r2SCAN+rVV10 run on β-Si3N4(0001) with 6.0 NH2 and 6.0 NH per nm², etch step (*N)2(*NH)Si(SH) + HF(g) + H2O(g) → (*N)2SiF(SH) + *NH2 + H2O(g) (HF breaking the Si-N back bond (to *NH), with H2O as the proton's relay), 1.50 nm² cell finished: calculated thin-slab bandgap (before the etch step, surface states included) = 3.91 eV
r2SCAN+rVV10 run on otherwise hydrogen-terminated Si(110) surface, reaction AsH2* + H* → AsH* + H2(g) (elimination from an adsorbed fragment; the group's H leaves with the other site's H) at two bonded surface atoms (Ge-AsH2 and Ge-H), simulation box cross-sectional area: 1.25 nm2 (remark: its k-points omit Γ, so the gap may be too wide) finished: calculated electronic gap of the thin slab model with its surface states prior to the reaction step = 2.04 eV, calculated E_LUMO − E_HOMO of the thin slab in the TS configuration (surface states counted) = 1.13 eV
HSE06-D3(BJ)//r2SCAN+rVV10 run on α-quartz SiO2 (10-10) slab, vicinal silanol coverage 7.6 nm⁻², etch step (*O)Si(OH)3 + H2O(g) + H2O(g) → *OH + H2O(g) + Si(OH)4(g) (H2O breaking the last Si-O back bond, with a second H2O as the proton's relay; once the site has reacted with 2 H2O), simulation box with 1.31 nm² in-plane area finished: calculated thin-slab bandgap (before the etch step, surface states included) = 7.48 eV, highest occupied level of the slab relative to the vacuum level before reaction = -8.95 eV, lowest unoccupied level of the slab relative to the vacuum level before reaction = -1.46 eV
r2SCAN+rVV10 run on Si(110), with one H on each top Si atom, etch step (*Si)(*SiH)Si(OH)2 + HF(g) → (*Si)SiF(OH)2 + *SiH2 (HF breaking the Si-Si chain bond; once the site has reacted with 1 H2O), 1.25 nm² cell (remark: its k-points omit Γ, so the gap may be too wide) finished: calculated thin-slab bandgap (before the etch step, surface states included) = 2.04 eV, calculated thin-slab energy gap at the reaction saddle point, taking surface states into account = 1.98 eV, calculated thin-slab band gap including surface states with the products adsorbed = 2.02 eV